PET-OMat-S (machine-learned potential) predicts that Cs2PbCl2Br2 in I4/mmm has a shear modulus (Hill average) of 6.61 GPa, a Young's modulus (Hill average) of 17.21 GPa, an elastic constant C11 of 35.28 GPa, an elastic constant C12 of 5.70 GPa, an elastic constant C13 of 5.60 GPa and an elastic constant C33 of 26.66 GPa.
PET-OMat-S (machine-learned potential) gives PdAu2Sn2Sb2 in C2/m a shear modulus (Hill average) of 19.10 GPa, a Young's modulus (Hill average) of 52.68 GPa, a Poisson's ratio (Hill average) of 0.379, a longitudinal speed of sound in a polycrystal of 3.177 km/s, a transverse speed of sound in a polycrystal of 1.403 km/s and an elastic Debye temperature of 163.5 K.
MACE-MPA-0 (machine-learned potential) gives SrMgZn2 in R-3m a shear modulus (Hill average) of 16.44 GPa, a Young's modulus (Hill average) of 41.97 GPa, an elastic constant C11 of 62.20 GPa, an elastic constant C12 of 27.06 GPa, an elastic constant C13 of 16.59 GPa and an elastic constant C33 of 44.15 GPa.
PET-OMat-S (machine-learned potential) gives Au5Sn4 in No. 87 a shear modulus (Hill average) of 9.99 GPa, a Young's modulus (Hill average) of 28.34 GPa, an elastic constant C11 of 64.91 GPa, an elastic constant C12 of 54.99 GPa, an elastic constant C13 of 53.10 GPa and an elastic constant C33 of 69.60 GPa.
PET-OMAD-S (machine-learned potential) predicts that wurtzite CdTe has a shear modulus (Hill average) of 13.04 GPa, a Young's modulus (Hill average) of 35.33 GPa, an elastic constant C11 of 57.93 GPa, an elastic constant C12 of 33.95 GPa, an elastic constant C13 of 27.89 GPa and an elastic constant C33 of 68.59 GPa. In the lab, CdTe (F-43m) shows a shear modulus of 14 GPa (polycrystal, 298 K). In the lab, CdTe (zincblende, F-43m) shows a Young's modulus of 37 GPa.
PET-OMat-S (machine-learned potential) gives Si2Ta5V in No. 115 a shear modulus (Hill average) of 78.06 GPa, a Young's modulus (Hill average) of 205.8 GPa, a highest zone-centre vibration of the computed cell of 285.4 cm⁻¹, a Poisson's ratio (Hill average) of 0.318, a longitudinal speed of sound in a polycrystal of 4.764 km/s and a transverse speed of sound in a polycrystal of 2.460 km/s.
MEAM (force field) gives Cu6Pt in No. 148 a shear modulus (Hill average) of 46.46 GPa, a Young's modulus (Hill average) of 126.5 GPa, an elastic constant C11 of 232.5 GPa, an elastic constant C12 of 119.6 GPa, an elastic constant C13 of 103.4 GPa and an elastic constant C33 of 249.3 GPa.
PET-MAD-S 1.6 (machine-learned potential) gives Ca2GeRhSn in No. 12 a shear modulus (Hill average) of 32.50 GPa, a Young's modulus (Hill average) of 81.90 GPa, a Poisson's ratio (Hill average) of 0.260, a longitudinal speed of sound in a polycrystal of 4.363 km/s, a transverse speed of sound in a polycrystal of 2.485 km/s and an elastic Debye temperature of 286.6 K.